First-principles data

Compound, Space group, Case, Functional, Remark, Result
hexagonal WC, P-6m2, Ta-for-W substitution (Ta_W), PBEsol on r2SCAN geometries, not checked against measurements, "defect formation energy of dissolved Ta, chemical potentials fixed by bulk Ta and bulk W -0.11 eV"
orthorhombic Mo2C, Pbcn, Rh-for-C substitution (Rh_C), RPBE on r2SCAN geometries, not checked against measurements, solution energy of Rh relative to bulk Rh and diamond 4.74 eV
cubic ScAl, Pm-3m, Cu-for-Sc substitution (Cu_Sc), RPBE on r2SCAN geometries, not checked against measurements; may not be converged with the cell's size, "defect formation energy of dissolved Cu, chemical potentials fixed by bulk Cu and bulk Sc 0.68 eV"
trigonal W2C, P-31m, Mn-for-W substitution (Mn_W), PBEsol on r2SCAN geometries, not checked against measurements, "defect formation energy of dissolved Mn, chemical potentials fixed by bulk Mn and bulk W 0.22 eV"
cubic WN, Pm-3m, "Ge-for-W substitution (Ge_W), rich limits from the elemental reference phases or the onset of spontaneous vacancy formation, neglecting secondary compound phases", optB86b-vdW on r2SCAN geometries, not checked against measurements, "solution energy of Ge under W-rich conditions, relative to bulk Ge 3.87 eV; solution energy of Ge under N-rich conditions, relative to bulk Ge 2.79 eV"
interstitial Ga in amorphous Zr41Si11N48, -, "geometry-optimized from the largest cavities, site average", PBEsol on r2SCAN geometries, not checked against measurements; a learned potential made the glass; the glass settled further at some sites, incorporation energy with respect to bulk Ga 0.42 eV
trigonal V2N, P-31m, "Mg-for-vanadium substitution (Mg_V), rich limits from the elemental reference phases or the onset of spontaneous vacancy formation, neglecting secondary compound phases", PBEsol on r2SCAN geometries, not checked against measurements, "solution energy of Mg under V-rich conditions, relative to bulk Mg 1.78 eV; solution energy of Mg under N-rich conditions, relative to bulk Mg 0.09 eV"
interstitial B in amorphous W64B20N16, -, "geometry-optimized from the largest cavities, site average", PBEsol on r2SCAN geometries, not checked against measurements; a learned potential made the glass; the glass settled further at some sites, incorporation energy with respect to bulk B -0.40 eV
trigonal Ta2N, P-31m, "interstitial P (P_i), most stable, P-for-N kick-out, P surrounded by 6 Ta, host N relaxed off lattice sites, reservoir P2(g)", r2SCAN, "not checked against measurements; the lowest interstitial has a host atom off its site, which may take a high barrier to reach; in the undisturbed crystal it would dissolve less, bind to vacancies more strongly and perhaps move faster", solution energy E_sol excluding zero-point energy 1.36 eV; ZPE-corrected solution energy 1.42 eV
Ti2AlC, P63/mmc, Au on Al's site, PBEsol on r2SCAN geometries, not checked against measurements, "defect formation energy of dissolved Au, chemical potentials fixed by bulk Au and bulk Al 0.28 eV"
hexagonal NbN, P-6m2, Au-for-Nb substitution (Au_Nb), r2SCAN, not checked against measurements, "defect formation energy of dissolved Au, chemical potentials fixed by bulk Au and bulk Nb 5.69 eV"
amorphous TiSi2O6, -, "one Xe atom, at one cell's lowest site, centred 2.59 Å from the nearest atom of the undisturbed glass, closest contact Xe to O 2.99 Å", rev-vdW-DF2 on r2SCAN+rVV10 geometries, not checked against measurements; a learned potential made the glass; bonds of the glass change; counted from a lower form of the glass, "gas insertion energy E_ins (w.r.t. the free gas, negative for binding) 0.58 eV"
TaC, Fm-3m, Pd on C's site, r2SCAN, not checked against measurements, solution energy of Pd relative to bulk Pd and diamond 4.05 eV
tetragonal WSi2, I4/mmm, "Cl bound to the W vacancy, Cl neighboring 5 Si, incl. W vacancy formation, μ_Cl from HCl with H2 as product, μ_W from pure W", r2SCAN, not checked against measurements; vacancy energies converge slowly with the cell's size in this crystal, solution energy E_sol excluding zero-point energy 7.01 eV; ZPE-corrected solution energy 7.02 eV
added Au atom in a-SiN:H (H content 20 at.%), -, "charge state 0, averaged over the lowest-energy site in each cell", HSE06 on r2SCAN geometries, not checked against measurements; the glass is a bond-switching model; the guest binds to a flaw of the glass in some cells, formation energy with μ_Au set to the energy of an isolated Au atom -0.65 eV
hexagonal Pd2Si, P-62m, "Cu-for-Si substitution (Cu_Si), most favorable crystallographically distinct site", optB86b-vdW on r2SCAN geometries, not checked against measurements, "defect formation energy of dissolved Cu, chemical potentials fixed by bulk Cu and bulk Si 1.68 eV"
cubic NiSi2, Fm-3m, "vanadium-for-Ni substitution, rich limits from the elemental reference phases or the onset of spontaneous vacancy formation, neglecting secondary compound phases", PBEsol on r2SCAN geometries, not checked against measurements, "solution energy of V under Ni-rich conditions, relative to bulk V 1.38 eV; solution energy of V under Si-rich conditions, relative to bulk V 0.03 eV"
cubic TiN, Fm-3m, "Bi-for-N substitution (Bi_N), rich limits from the elemental reference phases or the onset of spontaneous vacancy formation, neglecting secondary compound phases", PBEsol on r2SCAN geometries, not checked against measurements, "solution energy of Bi under Ti-rich conditions, relative to bulk Bi 10.03 eV; solution energy of Bi under N-rich conditions, relative to bulk Bi 12.57 eV"
orthorhombic MoN, Pnma, "Hf-for-Mo substitution (Hf_Mo), rich limits from the elemental reference phases or the onset of spontaneous vacancy formation, neglecting secondary compound phases", RPBE on r2SCAN geometries, "not checked against measurements; the perfect host can distort, which makes this less sure", "solution energy of Hf under Mo-rich conditions, relative to bulk Hf -1.88 eV; solution energy of Hf under N-rich conditions, relative to bulk Hf -2.32 eV"
extra Rh atom in ordinary-density amorphous SiO2 built by bond switching, -, "charge q = +1, EF − E_VBM = Eg/2, mean of the per-cell minimum-energy sites", r2SCAN+rVV10 on r2SCAN geometries, not checked against measurements; the glass is a bond-switching model, incorporation energy with respect to bulk Rh 3.58 eV; formation energy with μ_Rh set to the energy of an isolated Rh atom -2.21 eV
cubic IrAl, Pm-3m, Si-for-Al substitution (Si_Al), optB86b-vdW on r2SCAN geometries, not checked against measurements, "defect formation energy of dissolved Si, chemical potentials fixed by bulk Si and bulk Al 1.48 eV"
hexagonal HfB2, P6/mmm, Os-for-Hf substitution (Os_Hf), r2SCAN, not checked against measurements; may not be converged with the cell's size, "defect formation energy of dissolved Os, chemical potentials fixed by bulk Os and bulk Hf 5.50 eV"
ZrSi2, Cmcm, Pd on Zr's site, r2SCAN, not checked against measurements, "defect formation energy of dissolved Pd, chemical potentials fixed by bulk Pd and bulk Zr 2.60 eV"
interstitial W atom in OSG (SiCOH) with two methyl groups per three Si atoms, -, "charge q = +2, EF − E_VBM = Eg/2, mean of the per-cell minimum-energy sites", HSE06 on r2SCAN geometries, not checked against measurements; the glass is a bond-switching model, formation energy with μ_W set to the energy of an isolated W atom -0.70 eV